Simulation summary

We ran LDA on perovskite CaTiO3:Y,Nb (1 Y_Ti + 1 Nb_Ti per 8 f.u.) (0 K clamped monodomain response, lowest-energy atomic arrangement found, zero-stress geometry in P1, axes a_pc ≤ b_pc ≤ c_pc) (remark: the same calculation in r2SCAN+rVV10 missed its lab check; the cell is polar, so this may be a frozen ferroelectric's response; r2SCAN+rVV10 overestimates undoped CaTiO3's permittivity) and found that its large-signal permittivity along a over ±1 MV/cm is 128, its ΔP_a at E = 1 MV/cm (stiffer polarity) is 7.60 μC/cm2, its energy stored per unit volume at 1 MV/cm along a, in the less easily polarised sense is 3.36 J/cm³, its induced polarization P_ind (1 MV/cm, E ∥ a, softer sense) is 14.96 μC/cm2 and its dielectric energy density under 1 MV/cm applied in the more polarizable sense along a is 8.17 J/cm³.

When the Zn_Ga–Si_Ga center in InGaZnO4 (space group #10) (Ga and Zn ordered in rows, charge +1, spin 1/2, about C1 symmetry, nucleus: Si with 4 O at 1.64 to 1.68 Å, part of the defect, 5.18 Å from the atom with the most spin) is calculated with DD-PBE0 on HSE06 geometries, the ∫(ρ↑ − ρ↓) dV over the atom's Voronoi cell is 0.000 electrons.

We ran transition-state theory on rev-vdW-DF2//r2SCAN+rVV10 on the reaction O-H* + HfCp(NMe2)3 → O-Hf(C5H5)(NMe2)2* + HNMe2 (HfCp(NMe2)3 = (cyclopentadienyl)tris(dimethylamido)hafnium) at a full inhibitor layer of aniline (bound by aniline + OH* → C6H6N* + H2O; 4.2 per nm²) on a-HfO2 (6.7 OH/nm²) (1.19 nm² surface unit cell, gas-phase pressure of 10 Pa) (remark: not checked against measurements; a spectator ligand has slipped on or left its metal; a surface atom is drawn up, over an unknown barrier; an unconfirmed saddle; one patch of a glass that a learned potential made; with estimated vibrations) and found that its log10(net TOF / s⁻¹) at 150 °C, without competing reactions is -27.1, its log10(net TOF / s⁻¹) at 250 °C, without competing reactions is -23.3 and its log10(net TOF / s⁻¹) at 350 °C, without competing reactions is -20.7.

We ran optB88-vdW//r2SCAN+rVV10 on the reaction O-[C4H12NSi]* + WCl5 → O-WCl4* + [C4H12NSi]Cl at a full inhibitor layer of bis(dimethylamino)dimethylsilane (bound by SiMe2(NMe2)2 + H* → SiC4H12N* + C2H7N; 2.1 per nm²), less one molecule per cell, on a-SiO2 (4.1 OH/nm²) (surface cell area 1.45 nm²) (remark: not checked against measurements; one patch of a glass that a learned potential made; the reference layer relaxed to a lower form; the slab has a lower form) and found that its energy of the transition state with respect to the separated reactants is 1.11 eV, its E_a from the adsorbed state is 2.08 eV, its reaction energy from the separated reactants to the adsorbed products is -0.57 eV and its energy of the separated products relative to the separated reactants is 0.58 eV.

When adsorbed ClF3 on unpassivated Si(100) with a p(2×2) buckled-dimer reconstruction (coverage 0.85 per nm², reacted: split into Cl (on Si) and 3 × F (on Si), 3 Cl-F bonds opened) is calculated with r2SCAN+rVV10, the net Bader charge on the adsorbate's original atoms is -3.39 e and the adsorption-induced vacuum level shift is 0.55 eV.

When the reaction RuCp2 → C10H9Ru* + H* (by C-H scission; RuCp2 = bis(cyclopentadienyl)ruthenium) on Ru(0001) (clean surface) (1.01 nm² surface unit cell, gas-phase pressure of 10 Pa) is calculated with transition-state theory on rev-vdW-DF2//r2SCAN+rVV10 (remark: this method missed its lab check on sticking probabilities; a higher saddle may lie on the way; crowded by its periodic images; the adsorbed molecule has a nearly broken bond), the Arrhenius parameter E_a for the rate constant from the adsorbed state at 250 °C is 0.50 eV and the common logarithm of the forward reaction rate coefficient (per second, from the adsorbed state) at 250 °C is 7.7.

When a Ga atom (neighbours O at 1.79, 1.82, 1.86 and 1.89 Å; nearest metal Zn at 2.78 Å; 2.76 Å from the defect) at interstitial H (charge 0; as H on metal; nearest metals Zn at 1.8 Å, Ga at 2.8 Å, Zn at 2.9 Å, Zn at 3.0 Å and Zn at 3.2 Å) in amorphous multicomponent oxide with In, Ga and Zn cations in a mole ratio of 1:3:6 is calculated with HSE06 on r2SCAN geometries (remark: a learned potential made the glass; the structure isn't a minimum in HSE06; this form is never the stable one in HSE06), the s-orbital spin population in the atom's PAW sphere is -0.001 electrons, the on-site p spin magnetisation within the PAW radius is -0.002 electrons and the d component of the site-projected spin magnetisation (PAW sphere) is -0.001 electrons.

When GaN (space group #186) (B4 structure, fully relaxed (pure) shear in the (10-10)[-12-10] system) is calculated with r2SCAN, the small-strain shear modulus is 113 GPa.

We ran r2SCAN+rVV10 on isolated Sc atom on defective free-standing ML 1T-PtSe2 (one V_Se, upper Se sublayer) (at the site where it settles coming from above) and found that its q_Bader(Sc) is 1.63 e, its Hirshfeld atomic spin moment, Sc is 0.13 Bohr magnetons, its net spin moment is 1 Bohr magnetons and its distance of closest approach between Sc and Pt atoms is 2.49 angstrom.

When H_i in wurtzite AlN (space group #186) (spin-polarized, total moment 0 μB at charge state +1 and 1 μB at charge state 0, not the lowest-energy structure but a metastable one at charge state 0) is calculated with HISS (remark: one charge is never the lowest (negative U)), the configuration coordinate displacement ΔQ for the +1/0 transition is 2.64 amu^½ Å and the maximum atomic displacement between charge states +1 and 0 is 0.37 angstrom.

We ran ωB97M-V/SMD//B3LYP-D4 with no outer waters on the aqueous conversion of [Zn(C6H5O)(H2O)5]⁺ (octahedral, singlet, ligand bound by 1 phenolic O) to [Zn(C6H5O)(H2O)4]⁺ (trigonal bipyramidal, singlet, ligand bound by 1 phenolic O) (balanced by liquid water; ligand, in any protonation state: phenolate) (remark: not checked against measurements) and found that its standard Gibbs free energy change at 25 °C is 2.9 kJ/mol.

When gaseous NbCl⁺ (cation of: niobium monochloride) is calculated with ωB97M-V//ωB97X-D3(BJ), the ground-state multiplicity is 4.